First-principles data

compound, symmetry, method, cell volume per atom [A^3/atom]
GaIn2AlN4, P4/mmm, r²SCAN, 11